First-principles data

When Zn₂NiTi(210) surface (space group #216) (NM calculation) is calculated with r2SCAN, the work function is 4.30 eV.

When AlCuLiBS₄ (space group #7) is calculated with r²SCAN, averaged at 300 K, over all directions, the mean hole mass is 2.50 mₑ.

We ran r2SCAN on Ag2BiO4 (space group C2/c) and found that its energy of formation is -0.56 eV per atom.

We ran r2SCAN on Ca₃NaSiS₃ (space group #50) and found that its bulk modulus is 49 GPa.

When InLaSrSeS₃ (space group #62) is calculated with r²SCAN+rVV10, the calculated least direct gap is 1.83 eV.

When NaNd₃CuHfS₄O₂₈Te₄ (space group #1) is calculated with r²SCAN+U, the density is 5.03 g/cm³ and the energy above competing phases is 42 meV/atom.

When Hf₂Ag₅F₁₃ (space group #2) is calculated with HSE06, the calculated least direct gap is 3.49 eV and the calculated band gap with spin-orbit coupling is 3.29 eV.

When GaGe₂Si₁₅Te₂ (space group #36) is calculated with r²SCAN+D4, the density is 3.31 g/cm³ and the energy above competing phases is 31 meV/atom.

We ran HSE06 on Cs₃GeTe₃ (space group #15) and found that its calculated least direct gap is 1.94 eV and its calculated band gap with spin-orbit coupling is 1.80 eV.

When TaThN₃ (space group #167) is calculated with r2SCAN, the density is 11.54 g/cm³ and the cohesive energy is 7.34 eV/atom.

We ran r2SCAN on GeWO₄ (space group #14) and found that its calculated least direct gap is 1.85 eV.

We ran r2SCAN on HfKO₃ (space group #221) and found that its calculated band gap is 0.00 eV.

When CaFeVSb₂P₆O₂₄ (space group #146) is calculated with r²SCAN+U (remark: the magnetic order is undecided), the largest atomic moment is 4.05 μB, the magnetisation is 0.08 T and the lead of parallel spins over the best other order is -1.2 meV per magnetic atom.

When Nb₆ScMgLiO₁₁(111̄) surface (space group #11) is calculated with r2SCAN, the surface energy is 1.54 J/m².

When Ba2Cu2ZnO2Te2 (space group Cmce) is calculated with HSEsol, the calculated band gap is 1.94 eV.

We ran r²SCAN+rVV10 on BiPb₂Te₃I (space group #160) and found that its volume is 36.6 Å³ per atom.

When Ge₅Te₄S(010) surface (space group #44) is calculated with RPBE (remark: relaxed again to a volume 10% larger than its try's), the adsorption energy of H by RPBE is 0.80 eV.

When Ni₇CoSi₈ (space group #2) is calculated with r2SCAN, the bulk modulus is 185 GPa.

When Sn₃Ga₁₆Zn₅SbAs₂₃(001) surface (space group #1) is calculated with r2SCAN, the surface energy is 0.65 J/m².

When TmLu3Al8 (space group R3m) is calculated with PBEsol, the density is 6.65 g/cm³, the energy above competing phases is 1 meV/atom and the states at Fermi level is 0.65 per eV per atom.

When Na2VSi2O7 (space group C2/c) is calculated with r²SCAN+U, the bulk modulus is 93 GPa.

When Nb₄SbO₂₀P₃ (space group #81) is calculated with G0W0 from r²SCAN, the calculated band gap by G0W0 is 4.94 eV.

We ran HSE06 on TaSnGaO₆ (space group #102) and found that its complexity factor of the electrons in HSE06 is 1.2, its electron mass in HSE06, in the lightest direction is 0.37 mₑ, its electron mass in HSE06, in the heaviest direction is 1.06 mₑ, its least vertical distance from the electrons' band to the next, near its edge, in HSE06 is 1.02 eV, its assured complexity factor of the electrons in HSE06 is 1.2 and its assured density-of-states mass of the electrons in HSE06 is 0.72 mₑ.

When AuCuTbAs₂ (space group #156) is calculated with r2SCAN, the energy of formation is -0.65 eV per atom.

We ran r2SCAN on Cr₃In₂O₁₂(110) surface (space group #230) (NM calculation) and found that its surface energy is 0.66 J/m².

We ran r²SCAN+rVV10 on ZnRb₂Se₂ (space group #72) and found that its net moment is 0.00 μB per atom.

When Heusler GaTaCo₂ is calculated with r2SCAN, the calculated band gap is 0.00 eV.

When Y₇HfGeW₇O₃₂ (space group #1) is calculated with r²SCAN+U (remark: the magnetic order is undecided), the largest atomic moment is 0.44 μB, the magnetisation is 0.14 T and the lead of parallel spins over the best other order is -0.5 meV per magnetic atom.

We ran r2SCAN on VTaO₃ (space group #161) and found that its shear modulus is 67 GPa and its Young's modulus is 181 GPa.

We ran HSE06 on Zn₃Cs₂Se₄ (space group #72) and found that its calculated least direct gap is 3.38 eV and its calculated band gap with spin-orbit coupling is 3.24 eV.

When BaSrAlSbO6 (space group F-43m) is calculated with r2SCAN, the density is 6.39 g/cm³, the energy above competing phases is 29 meV/atom and the cohesive energy is 5.44 eV/atom.

We ran r2SCAN on Hf₅C₄N(010) surface (space group #71) and found that its surface energy is 1.80 J/m².